DFT results

Within HSE, a V_N–F pair near the SiO2/GaN heterointerface on the polar faces (in the GaN, 1.3 Å away from interface 1 with SiO2, gallium face (0001)) (remark: one site in one model; a metastable level; this method missed its lab check) is found to have an Et − Ev (+2/+1), GaN of 2.19 eV. Within r²SCAN, O on N's site with added H near the interface of Si3N4 on the polar faces of GaN (in the GaN, 1.4 Å away from interface 1 with Si3N4, gallium face (0001)) (remark: one site in one model; one charge is only metastable; includes a wider rearrangement of the stack; its depth differs with its charge; the same calculation in HSE06 missed its lab check) is found to have an Et − Ev (+2/+1), GaN of 3.99 eV. Within HSE, V_Ga + H near the Al2SiO5/GaN(0001) interface (in the GaN, 3.5 Å away from interface 1 with Al2SiO5, gallium face (0001)) (remark: one site in one model; this method missed its lab check) is found to have an Et − Ev (-1/-2), GaN of 1.86 eV. Within r²SCAN, gallium vacancy near the heterointerface of pseudomorphic Al0.25Ga0.75N grown on GaN(0001) (3.5 Å into Al0.25Ga0.75N from interface 2, N-face GaN (000-1) / Al0.25Ga0.75N, 4-fold N coordination) (remark: one site in one model; one charge is only metastable; the defect moves or rebonds away from this site; includes a wider rearrangement of the stack; a broken-symmetry spin state; the same calculation in HSE06 missed its lab check) is found to have an Et − Ev (+2/+1), GaN of -0.45 eV. an N vacancy with added O near the interface of HfO2 on GaN(0001) (1.5 Å into the GaN from interface 1, the Ga face, (0001), of GaN against HfO2) was studied in HISS (remark: one site in one model; a metastable level in HSE06; its depth differs with its charge; the same calculation in HSE06 missed its lab check), where its Et − Ev (0/-1), GaN equals 3.30 eV.